DFT results

formula & space group & functional & result \\
\hline
Ti2AgZn3 & P4/mmm & DFT-r2SCAN & absorption cross section per unit volume of a small sphere in water from 400 to 700 nm 17 μm²/μm³; absorption cross section per unit volume of a small sphere in water from 700 to 1350 nm 5.3 μm²/μm³ \\
Nb₂VW₂Mo₄ & #12 & DFT-r2SCAN & occupation n_4d per Mo atom 5.2; centroid of the occupied Mo 4d PDOS (E_F = 0) -2.56 eV \\